First-principles data

Q: What does DFT-r2SCAN give for the C-Ti pair (C_O–Ti_Hf) in m-HfO2 (most stable configuration of each charge state) (remark: its two charges lie on unlike sites or axes; not checked against measurements)?
A: The transition level above valence band (+2/-2) is 2.34 eV, the pressure coefficient of the transition level's height above the valence band (+2/-2) is 11 meV/GPa and the pressure coefficient of the transition level's depth below the conduction band (+2/-2) is -6 meV/GPa.